{"formula": "AuGaSSe", "sg": "P3m1, No. 156", "case": "using the AuAlSSe cell parameters", "xc": "PBE+D3(BJ)", "mean distance to the nearest neighbour [Å]": 2.371}
{"formula": "CoNiPI", "sg": "P3m1, No. 156", "case": "using the CoNiPBr cell parameters", "xc": "PBE", "mean distance to the nearest neighbour [Å]": 2.239, "mean distance from the I site to its 4 nearest neighbours [Å]": 2.511}
{"formula": "BO2N", "case": "freestanding sheet, +1% in-plane uniaxial strain perpendicular to the shortest lattice vector, other dimensions fixed", "xc": "PBEsol", "mean distance to the nearest neighbour [Å]": 1.433, "height between the outermost atoms [Å]": 2.617, "shortest distance from O to its first shell of neighbours [Å]": 1.369, "longest distance from O to its first shell of neighbours [Å]": 1.498}
{"formula": "PbBr2", "case": "freestanding sheet, +2.4% in-plane biaxial strain", "xc": "PBEsol", "mean distance to the nearest neighbour [Å]": 3.040, "height between the outermost atoms [Å]": 3.206, "shortest distance from Br to its first shell of neighbours [Å]": 3.040, "longest distance from Br to its first shell of neighbours [Å]": 3.040}